DFT results

| Crystal | Space group | Theory | Remark | Energy of mixing from ZrNbSi2Bi2 and ZrHfSi2Bi2 in the P4mm structure [meV/atom] |
|---|---|---|---|---|
| Bi4HfNbSi4Zr2 | I4mm | MS0 | doubtful: it includes the strain energy of another functional's geometry | 1.758 |